First-principles data

tetragonal La2Sc2Sb2P (I4/mmm)
functional: r2SCAN+rVV10
wavelength of the dip in reflectivity: 660 nm
dip reflectance: 32 %

PdIn (Pm-3m)
functional: r2SCAN meta-GGA
wavelength of the dip in reflectivity: 600 nm
dip reflectance: 39 %

orthorhombic Y2AuS (Cmcm)
functional: r2SCAN meta-GGA
wavelength of the dip in reflectivity: 400 nm
dip reflectance: 20 %

cubic TiFePtAl (F-43m)
functional: r2SCAN meta-GGA
wavelength of the dip in reflectivity: 560 nm
dip reflectance: 47 %

orthorhombic Sr2Cu3Si5 (Ibam)
functional: r2SCAN meta-GGA
wavelength of the dip in reflectivity: 720 nm
dip reflectance: 45 %

tetragonal FeGaAl (I4mm)
functional: r2SCAN meta-GGA
wavelength of the dip in reflectivity: 530 nm
dip reflectance: 49 %

tetragonal Zr2NiPdCu2Ga2 (P-4m2)
functional: r2SCAN meta-GGA
wavelength of the dip in reflectivity: 550 nm
dip reflectance: 42 %

tetragonal V4Cr3Rh (P4/mmm)
functional: r2SCAN meta-GGA
wavelength of the dip in reflectivity: 570 nm
dip reflectance: 56 %

Cu3Ga4 (C2/m)
functional: r2SCAN meta-GGA
wavelength of the dip in reflectivity: 650 nm
dip reflectance: 69 %

Hf2ZrNiIr2Al3 (Amm2)
functional: r2SCAN meta-GGA
wavelength of the dip in reflectivity: 600 nm
dip reflectance: 50 %

cubic MgPdCuAl (F-43m)
functional: r2SCAN meta-GGA
wavelength of the dip in reflectivity: 520 nm
dip reflectance: 27 %

tetragonal RhGa5 (I4/mcm)
functional: r2SCAN meta-GGA
wavelength of the dip in reflectivity: 410 nm
dip reflectance: 58 %

tetragonal Cs2Rb4Au2O (I4/mmm)
functional: r2SCAN meta-GGA
wavelength of the dip in reflectivity: 620 nm
dip reflectance: 0.0 %

orthorhombic TaCo5 (Cmmm)
functional: r2SCAN meta-GGA
wavelength of the dip in reflectivity: 620 nm
dip reflectance: 59 %

Ti3WMn2 (P4/mmm)
functional: r2SCAN meta-GGA
wavelength of the dip in reflectivity: 460 nm
dip reflectance: 45 %

tetragonal Ba2MgGa4Ge3 (P-4m2)
functional: r2SCAN meta-GGA
wavelength of the dip in reflectivity: 520 nm
dip reflectance: 56 %